Task: estimate the DFT-PBEsol result for RaVSeO₆ (P312, No. 149) (at a pressure of 6 GPa).
Answer: volume 13.5 Å3/atom

Q: What does DFT-r2SCAN give for Cr₃Ge₅Se₂Te₆ (Cm, No. 8)?
A: The net spin moment is 0.75 Bohr magnetons per atom.

Task: estimate the MACE-MPA-0 (machine-learned potential) result for InBi (indium monobismuthide) (P4/nmm, No. 129) (uniaxial strain ∥ [110]: -1%) (remark: doubtful: it relaxed to a cell whose proportions differ from the given one's by over 8%).
Answer: strain-induced change in total energy 0.249 meV atom⁻¹ and applied uniaxial stress (σ > 0 for tension) -0.249 GPa

Q: What does HISS give for NiAg (Pmma, No. 51)?
A: The density of electronic states g(E) within roughly 0.2 eV on either side of the Fermi level is 0.265 states/eV per atom, the electron spin polarization in an energy window around EF is -9.91 % and the maximum local spin moment is 0.987 μ_B.

Q: What does PET-OMat-S (machine-learned potential) give for Hg3Zn3S4Te2 (P3m1)?
A: The volume is 26.3 Å3/atom.

Task: estimate the DFT-PBEsol result for MgCdTe₂ (P4̄m2, No. 115).
Answer: C13 33.61 GPa, C33 48.23 GPa, C44 17.79 GPa, Poisson's ratio (Voigt–Reuss–Hill average) 0.352, longitudinal wave velocity of the polycrystalline aggregate 3.412 km s⁻¹ and polycrystalline transverse sound velocity 1.632 km s⁻¹

Q: What does TASK give for gurimite (barium orthovanadate)?
A: The CBM effective mass is 2.68 m₀.

Task: estimate the DFT-r2SCAN result for C₁₀H₁₂N₂O₈S₂ (P1̄, No. 2) (remark: doubtful: it includes the strain energy of another functional's geometry).
Answer: formation energy per atom -0.47 eV/atom